DFT results

Task: estimate the HSEsol+SOC result for the (112̄0) RbMgIrCl₆ surface (space group P312, No. 149) (12.5 Å film).
Answer: calculated band gap 2.4 eV

Task: estimate the mBEEF result for a neutral aluminum-on-iron antisite in FeGaAl (space group I4mm, No. 107) (27-atom cell, from the pure elements) (remark: doubtful: it includes the strain energy of another functional's geometry).
Answer: formation energy 1.8 eV

Task: estimate the HISS result for antimony replacing selenium (site 3 of 3) in a sheet of ordered InSe₀.₇₅S₀.₂₅ (1 in 12) (remark: doubtful).
Answer: ionization energy 6.6 eV

Q: What does MACE-MPA-0 (machine-learned potential) give for Ti₃GaO (space group Cmcm, No. 63) (remark: without LO-TO splitting)?
A: The highest zone-center phonon frequency is 430 cm-1.

Q: What does r2SCAN give for a neutral silver-on-palladium antisite in LaPdAg₂In₄ (space group R3̄m, No. 166) (32-atom cell, from the pure elements)?
A: The formation energy is 1.1 eV.

Q: What does PBEsol give for NbW₃Mo₂ (space group Imma, No. 74)?
A: The bulk modulus is 284 GPa.

Q: What does HSE06 give for the (112̄0) YNi₄GaAl₂ surface (space group R3̄m, No. 166) (8.0 Å film) (remark: doubtful: it includes the strain energy of another functional's geometry)?
A: The surface energy is 1.6 J/m2.

Task: estimate the r2SCAN result for the (100) Li₂CN₂ surface (space group I4/mmm, No. 139) (3.7 Å film).
Answer: ionization energy 5.1 eV